Computed values

compound  space group  system  theory  remark  result
amorphous InGaZnO4 with 6.9 OH per nm²  -  band of the bend of OH bonded to two Zn (mixed with the bend of OH bonded to Ga; bend of OH bonded to Al and In; the higher in wavenumber of 2 such; one mode per cell) at the reacting site before the step O-H* + O-AlCl2* → (O)2AlCl* + HCl (earlier: AlCl3 monomer binds at O-H and loses Cl as HCl), 1.2 nm² cell  DFT (PBEsol)  not checked against measurements; one small patch, and a learned potential made the glass; other bonds also changed, which the equation doesn't show  IIR per cell (E ⊥ surface) 5.8 km/mol
initially bare Cu(111), then modified (added I: 6.1 per nm²)  -  recoil ejection of CuI from the surface, kick along the outward normal to the group CuI as a whole with ligands that it shared with its neighbours, which has 9 Cu-Cu and 2 I-Cu bonds to the surface and whose Cu lies 2.22 Å below the highest atom, 0.66 nm² cell at 0 K  r2SCAN molecular dynamics  this method missed its lab check on differences between elements' cohesive energies; it passes close to another atom; the threshold for a recoil of one of its atoms alone could be quite different  recoil energy threshold 5.85 eV; recoil threshold energy normalised by the frozen-atom removal energy 1.26
free-standing (101) slab of nonpolar orthorhombic (Pbcn) Hf0.5Zr0.5O2 with 8 cation layers  -  indexed on a 4.9 × 5.7 × 5.2 Å cell, Hf and Zr in alternate planes, bare  one-shot HSE06 on r2SCAN+rVV10 orbitals and geometries  this method missed its lab check; it may have no barrier to the lower form; only metastable; the k-mesh can miss a band edge  ionisation energy from the bulk band edge (face with the lower vacuum level) 7.96 eV
the reactant complex of the gas-phase abstraction Cu(P(CH3)3)Cp + OH → Cu(P(CH2)(CH3)2)Cp + H2O  -  doublet  PW6B95-D3(BJ)//ωB97X-D3(BJ)  not checked against measurements  H(298 K) − ΣH(free reactants, 298 K) -169.6 kJ mol⁻¹
short-circuited VN(111)/Zn0.67Mg0.33O(0001)/VN(111) capacitor with a wurtzite film and V-terminated electrodes  -  8 cation planes thick, ordered alloy with zigzag chains of the rarer cation, rock-salt VN strained to fit the film, single domain, at the interface that the polarization points away from  r2SCAN+rVV10  not checked against measurements; an electrode reconstructed; an interface reacted  areal number density of film Mg to electrode V contacts 11.0 per nm²; min. contact length (film Mg to electrode V) 2.93 Å; mean contact distance between the film's magnesium and the electrode's vanadium atoms 2.94 Å
β-ZrF4(100) plus one ZrF4 formula unit  -  ligand transfer F* + B(CH3)3 → CH3* + BF(CH3)2, which hands CH3 to the added Zr atom (originally bonded to 6 F), 1.54 nm² cell  transition-state theory on ωB97M-V//r2SCAN+rVV10  r2SCAN+rVV10 missed its lab check on barriers; a lower path may exist; the products lie above the transition state  log10 of the rate of passing over the activation barrier in s⁻¹ per available site, gas reactant at 1 Torr, 150 °C -4.6; log10 of the rate of passing over the activation barrier in s⁻¹ per available site, gas reactant at 1 Torr, 250 °C -3.9; log10 of the rate of passing over the activation barrier in s⁻¹ per available site, gas reactant at 1 Torr, 350 °C -3.4; log10 k (k in s⁻¹) at 150 °C, starting from the adsorbed state 4.3; log10 k (k in s⁻¹) at 250 °C, starting from the adsorbed state 5.6; log10 k (k in s⁻¹) at 350 °C, starting from the adsorbed state 6.4
gas-phase dissociative electron attachment e⁻ + YCl3(SMe2) → YCl2(SMe2) + Cl⁻  -  -  CCSD(T)//ωB97X-D3(BJ)  not checked against measurements  thermochemical threshold at 0 K 2.21 eV
SiO2 glass with six Si atoms per OH group (represented by Si36O75H6)  -  one CO2 molecule, at one cell's bottleneck, in a ring of 11 Si and 11 O atoms, centred 1.91 Å from the nearest atom of the undisturbed glass, closest contact O to H 2.18 Å  r2SCAN+rVV10  the glass is a bond-switching model  length of the activated jump 1.4 Å; Δr_max of the glass atoms (initial to final state of the jump) 0.5 Å; saddle-point energy of that single hop relative to its higher-energy endpoint (lower-precision settings) 0.10 eV; saddle-point energy of that single hop relative to its lower-energy endpoint (lower-precision settings) 0.21 eV
amorphous Ga-Zn oxide (Ga:Zn = 1:1)  -  Zn atom (bonded to 4 O; 2.47 Å from the defect) at interstitial H (charge -1; as a hydroxyl; nearest metals Ga at 2.4 Å, Zn at 2.5 Å, Zn at 2.5 Å, Ga at 2.8 Å and Ga at 3.0 Å)  LAK on r2SCAN geometries  such values missed their lab check; a learned potential made the glass; metals trap two of the electrons  QCC C_Q for Zn-67 -20.9 MHz
SiH2Cl2 adsorbed on GaN(10-10) with one OH on each top Ga and one H on each top N  -  coverage 1.01 per nm², intact  r2SCAN+rVV10  at best metastable, as a reacted form is lower in r2SCAN+rVV10  Bader charge on the adsorbate (net, positive for electron loss) 0.03 e; vacuum energy level shift on adsorption 0.62 eV
MoN  Pnma  Y on Mo's site  PBEsol on r2SCAN geometries  not checked against measurements; the perfect host can distort, which makes this less sure  defect formation energy of dissolved Y, chemical potentials fixed by bulk Y and bulk Mo -0.86 eV
α-cristobalite SiO2(101) with 4.9 single silanols per nm²  -  band of the O-H stretch of hydrogen-bonded OH bonded to Si (one mode per cell) at the reacting site before the step O-MoCl4* + SiH4 → O-MoHCl3* + SiH3Cl (earlier: MoCl5 binds at O-H and loses Cl as HCl), 1.6 nm² cell  r2SCAN+rVV10  not checked against measurements  IIR per cell (E ⊥ surface) 70 km/mol